DFT results

surface reaction RhCl(CO)2* + O* ⟶ RhCl(CO)* + CO2* on the Rh(100) slab by harmonic transition-state theory on RPBE//rev-vdW-DF2 (remark: the saddle is only one stage's, and another may be higher; a lower path, on which other bonds change too, may exist; DFT didn't follow the whole path) → log₁₀(k1/s⁻¹), forward step, per site with θ = 1 for each adsorbed reactant, T = 200 °C -1.0, log₁₀(k1/s⁻¹), forward step, per site with θ = 1 for each adsorbed reactant, T = 300 °C 1.4, log₁₀(k1/s⁻¹), forward step, per site with θ = 1 for each adsorbed reactant, T = 400 °C 3.1, log10 of the reverse rate constant in s⁻¹ at 300 °C, per site at unit coverages 5.9
reaction chd* → cyclo[CH2CHCHCHCHCH]* + H* on Ir(111) precovered with 3.1 acac per nm², 1.61 nm² cell, acac: acetylacetonate, chd: 1,3-cyclohexadiene by harmonic transition-state theory on r2SCAN+rVV10//rev-vdW-DF2 (remark: the same calculation in rev-vdW-DF2 missed its lab check on clean surfaces' barriers; the layer has a lower arrangement that the search missed; the layer rearranges into a higher form than its reference, and a lower one may exist; the search may have missed a lower arrangement of the layer; may be too fast, as any rise to the separated fragments isn't counted) → log10(kf/s⁻¹) at 200 °C 5.0, log10(kf/s⁻¹) at 300 °C 5.8, log10(kf/s⁻¹) at 400 °C 6.3, log10 γ (reaction probability per gas-phase collision with the surface, no blocking by the layer, 300 °C) -6.2
CH3OH* dissociating to CH3O* + H* on Ru(0001) at 1.9 chd/nm², 1.59 nm² cell, chd: 1,3-cyclohexadiene by harmonic transition-state theory on RPBE//rev-vdW-DF2 (remark: the reactant is unbound in this method, so this means little) → log10(kf/s⁻¹) at 200 °C 7.5, log10(kf/s⁻¹) at 300 °C 8.4, log10(kf/s⁻¹) at 400 °C 9.1